a freestanding (0001)-oriented film of wurtzite ZnO (P63mc, 6 cation layers thick) (bare, faces named by its polarization as cut) was studied in r2SCAN+rVV10 (remark: not checked against measurements; the film left that phase as it relaxed, and what it became depends on the search), where its excess normal force per unit width per face along the 3.23 Å cell edge (positive in tension) equals -13.20 N/m, its half the slab's total excess 2D stress perpendicular to the 3.23 Å lattice vector (tensile positive) equals -13.21 N/m and its unsigned excess shear stress τ per film face along the cell's 3.23 Å side equals 0.00 N/m.